Calculated properties

According to r2SCAN meta-GGA, a Ga dangling bond with three N back-bonds and added OH near the Si3N4 interface on the polar faces of GaN (0.6 Å into the GaN from interface 1, the Ga face, (0001), of GaN against Si3N4) (remark: one site in one model; shallow levels aren't counted; a lower structure may be missing; its depth differs with its charge) has a defect charge q stable over the whole GaN bandgap of 0.00 e.